Calculated properties

| compound | symmetry | case | theory | result |
|---|---|---|---|---|
| Ac2SiBr2 | - | neutral Si-on-Br antisite in a sheet, 35-atom cell | DFT-r2SCAN | height between the outermost atoms 7.346 Å; mean outward shift of the defect site's first shell of neighbours 0.172 Å; largest shift of a host atom 0.479 Å |
| Rb2AcOsO6 (rubidium actinium osmium oxide) | #225 | substitutional barium impurity at the rubidium site (BaRb), 1 in 8 | PET-OMat-S (machine-learned potential) | substitution energy -2.64 eV |